Compound & Symmetry & System & Method & Remark & Result \\
\hline
RbNa$_2$Ce$_3$S$_6$ & C2/m & - & DFT-PBEsol & - & mean nearest-neighbour (NN) distance of rubidium for a coordination number of 6 3.147 angstrom; mean nearest-neighbour (NN) distance of sodium for a coordination number of 6 3.068 angstrom \\
CaICl & C2/m & - & r²SCAN+D3(BJ) & doubtful & directionally averaged hole effective mass (harmonic mean) 1.061 m₀ \\
Cd$_3$Mg$_2$STe$_4$ & Imm2 & - & PET-OMAD-S (machine-learned potential) & - & heat of formation -0.6 eV atom⁻¹ \\
rutile VO$_2$ & - & 4.5 GPa & TASK & - & net magnetization 0.3 μB per atom \\